Computed values

Pd at the Σ13 (431)[-111] symmetric tilt grain boundary in bcc Mo, one solute atom per 1.01 nm² by DFT-PBEsol (remark: the same calculation in r2SCAN missed its lab check) → segregation energy from a substitutional site in bulk Mo (negative if bound) (most stable site) -0.80 eV